the gas-phase reaction Si(OCH3)3(CH2CH2CH3) + Si(OH)2(OSiH3)2 → Si(OCH3)2(CH2CH2CH3)(OSi(OH)(OSiH3)2) + CH3OH, second reactant: a molecular model of a geminal silanol; surface modeled: silica / ωB97M-V//ωB97X-D3(BJ) / Eckart transmission coefficient for the highest-energy transition state at 100 °C 1.6 / Eckart transmission coefficient for the highest-energy transition state at 200 °C 1.3 / Eckart transmission coefficient for the highest-energy transition state at 300 °C 1.2 / Eckart transmission coefficient for the highest-energy transition state at 400 °C 1.2
InGaZnO₄ in the amorphous phase, Zn atom (neighbours O at 2.01, 2.03, 2.06 and 2.09 Å; H at 1.90 Å; nearest metal Zn at 2.86 Å; 1.9 Å from the defect) at an O vacancy holding one H (charge +1; as H on metal; the missing O was bonded to 1 In, 2 Ga and 1 Zn; nearest metals Zn at 2.0 Å, Ga at 2.2 Å, In at 2.3 Å, Zn at 3.3 Å and Ga at 3.4 Å) / HSE06 on r²SCAN geometries (remark: such values missed their lab check; a learned potential made the glass; includes a lasting rearrangement of the glass) / ⁶⁷Zn NMR quadrupolar coupling parameter C_Q 13.6 MHz / electric field gradient asymmetry parameter 0.66
GeH₄ on an initially clean (101̄0) surface of AlN, coverage 1.08 per nm², intact / r²SCAN+rVV10 (remark: not checked against measurements; at best metastable, as a reacted form is lower in r2SCAN+rVV10) / electronic adsorption energy ΔE_ads, exothermic negative -0.57 eV
CuAl2 (I4/mcm), Mo on Cu's site / optB86b-vdW on r²SCAN geometries (remark: not checked against measurements) / solution energy of Mo relative to bulk Mo and bulk Cu 1.18 eV
ZrHfO₄ (P1̄, no. 2), In atom occupying a Hf lattice site, an ordered alloy / r²SCAN with HSE06 band edges (remark: this method missed its lab check) / most positive stable charge state 1 e / minimum stable charge q_min -1 e
gaseous GeMe2(OMe), name: methoxodimethylgermanium / ωB97M-V without VV10//ωB97X-D3(BJ) (remark: not checked against measurements) / mean static electronic polarizability volume α′ 11.8 Å^3
amorphous SiO₂ with a surface Si-CH₃ density of 4.1 nm⁻², etch step (*O)3Si(CH3) + HCl(g) → (*O)2SiCl(CH3) + *OH (HCl breaking the Si-O back bond), at the Si that starts bonded to O at 1.62, O at 1.64, O at 1.67 and C at 1.85 Å, whose 1.62 Å bond breaks, 1.45 nm² cell / HSE06-D3(BJ)//r²SCAN+rVV10 (remark: may include the release of crowding strain; one patch of a glass that a learned potential made; one site of one small amorphous model) / computed HOMO–LUMO gap of the thin slab with the reaction products adsorbed, including surface states 6.70 eV
the gas-phase dissociation SiHCl2⁺ → SiCl2⁺ + H / ωB97M-V//ωB97X-D3(BJ) (remark: not checked against measurements) / dissociation energy D_0 3.78 eV